DFT results

Crystal; Symmetry; System; Theory; Remark; Work function [eV]
intermetallic Mg6Pd2Cu; P-3m1; (11-20) face, film thickness 4.6 Å; r2SCAN; -; 3.45
Y3FeAl3Sn2; P-62m; (10-10) surface, 12.4 Å film; PBEsol; -; 3.47
intermetallic ZrRuAl; Cmcm; (100) face, film thickness 4.1 Å; r2SCAN; -; 4.40
intermetallic Ti5Co3Al2; P4/mmm; (101) face, film thickness 11.3 Å; BEEF-vdW; doubtful; 3.98
ordered MoS0.5Se1.5; -; substitutional arsenic impurity at the selenium site (site 2 of 3) in a sheet, 1-in-18 replacement; PBEsol; doubtful; 5.67
La5PSe4; I4/mmm; (001) surface, 15.0 Å film; optB88-vdW; -; 2.55
Sc2NS; P63/mmc; (11-20) face, film thickness 6.6 Å; r2SCAN+D3(BJ); -; 2.84
scandium nitride (Sc2N); -; (001) slab, ~7 Å thick, outermost Sc replaced by Ga; PBEsol; -; 3.19
BaSc2S3; P-3m1; (11-20) surface, 9.5 Å film; r2SCAN+SOC; -; 2.07
V3Mo2Ru; P4/mmm; (110) surface, 8.5 Å film; r2SCAN+SOC; -; 4.65
Pd2Te2SeS; -; substitutional boron impurity at the selenium site in a sheet, 1-in-4 replacement; r2SCAN; doubtful; 6.26
intermetallic Ca2Mg3La; P4/mmm; (101) face, film thickness 11.1 Å; PBEsol; -; 3.06
intermetallic AgCu8; R-3; (0001) face, film thickness 18.8 Å; r2SCAN+SOC; -; 4.79
Sr5Ga2; C2/c; (001) surface, 4.0 Å film; LDA; -; 1.52
intermetallic VAl12; Im-3; (001) face, film thickness 11.3 Å; HSE06; doubtful: the cells may be in different spin or electronic states, so their differences needn't come from the stated change; 4.12
Mg3PtPd; -; (001) film, about 9 Å thick ({110} on the underlying tetragonal axes), with Ag for the outermost Mg; PBEsol; -; 4.75
Fe2Pd3Ni; -; (100) film, about 12 Å thick ({112} on the underlying tetragonal axes); PBEsol; -; 4.41
rhodium indium selenide (Rh4InSe8); F-43m; (001) face, film thickness 10.5 Å; HSE06; -; 5.70
strontium iridium silicide (SrIrSi); P4/nmm; (100) face, film thickness 12.2 Å; r2SCAN; -; 3.14
lanthanum indium antimonide (La6In2Sb); P-62m; (10-10) face, film thickness 15.1 Å; PBEsol; -; 2.97
intermetallic Co3Cu; P4/mmm; (110) face, film thickness 5.2 Å; PBEsol; -; 4.81
intermetallic Pd5Au4Bi; P4/mmm; (110) face, film thickness 9.5 Å; MS-B86bl; -; 4.79
NbSi2C3; Imm2; (100) face, film thickness 9.4 Å; HSEsol; -; 4.18
HfZrTi2N4; P4mm; (110) surface, 8.8 Å film; MS-B86bl; -; 1.99
La3V2N6; I4/mmm; (101) surface, 11.4 Å film; r2SCAN; -; 2.98
MgIrZn2; I4/mmm; (100) surface, 3.8 Å film; HSE06; doubtful; 3.11
IrPtGe2; P21/m; (010) surface, 7.4 Å film; WC; -; 4.75
Ca5Zn4Ga; P4/mmm; (101) surface, 14.2 Å film; vdW-DF; -; 2.20
intermetallic LaY4Al2; -; (11-20) slab, film thickness ~8 Å, plane indexed on the ordered lattice, In replacing the outermost Al atoms; mBEEF; -; 3.46
Mo4BSi; P4/mcc; (101) surface, 9.2 Å film; mTASK; -; 3.53
intermetallic CrRu2; Pnma; (010) face, film thickness 8.0 Å; r2SCAN; doubtful: a missing or small moment may come from starting with too little spin, or none; 4.88
niobium palladium silicide (Nb2PdSi2); P4/mbm; (100) face, film thickness 12.8 Å; HSE06; -; 3.75